chlorine incorporated in place of oxygen in an amorphous InGaZnO4 network quenched at 3 kelvin per picosecond, first shell of the O site before the defect is introduced: Ga at 1.84 Å, In at 2.06 and 2.12 Å; HSE06 (relaxed in HSE06) (remark: a learned potential made the glass; not checked against measurements; one site in one model; the ion has left its site, so it's more like an interstitial near a neutral vacancy; includes a lasting rearrangement of the glass); Ec − ε(+/-): -0.65 eV
a-In-Ga-Zn-O (In:Ga:Zn = 2:1:3) containing an H_i defect, site mean; HSE06 (relaxed in HSE06) (remark: a learned potential made the glass; not checked against measurements; the RPA puts such levels lower in energy); position of the (+1/-1) defect level below the bottom of the conduction band (hydride centres only in the -1 state): -0.98 eV